crystal & symmetry & method & result \\
\hline
Ca3 Nb1 O5 & P2$_{1}$/c & DFT (r2SCAN) & max. atomic moment 0.37 μ_B; magnetic polarization J 0.00 T; min(E$_{non}$-FM) − E$_{FM}$ -16 meV per magnetic atom \\
MnNbN & P4/nmm & DFT-PBEsol & formation energy -0.79 eV/atom \\